DFT results

## bare (100)-oriented copper surface, ordered monolayer of the phosphonic acid C10H6F17O3P (R-PO(OH)2 → RPO3H* + ½ H2, R = 1H,1H,2H,2H-perfluorodecyl), areal density 2.63 nm⁻², 1-molecule supercell
r²SCAN+rVV10 on rev-vdW-DF2 geometries results
remark: this kind of calculation missed its lab check; such changes were mostly too negative
Φ_coated − Φ_uncoated: 0.26 eV